DyHfF7(001) surface [P21, monoclinic] was studied in DFT-r2SCAN, where its E_ads of CO (this calculation's functional) equals -0.337 eV and its bond length of adsorbed CO equals 1.121 Å.

Within r²SCAN+rVV10, the (0001) surface of Ag2MoBr6 [P-31c] is found to have an E_ads of CO (this calculation's functional) of -0.252 eV and a bond length of adsorbed CO of 1.138 Å.